According to r²SCAN, Cl-doped Σ13 (31-40)[0001] symmetric tilt grain boundary in hcp Ru (substituted for Ru where the boundary is most open, one solute atom per 0.83 nm² of grain boundary) (remark: this method missed its lab check) has a ΔE_seg (bulk Ru substitutional reference, negative = exothermic segregation) of -1.68 eV.